{"formula": "NaCl-type MgO with 5 Be substituted for Mg per 16 formula units", "case": "one quasi-random cell, stress-free", "xc": "PBEsol", "remark": "not checked against measurements", "energy relative to 0.687 rock-salt MgO + 0.313 wurtzite BeO [meV per formula unit]": 321.7}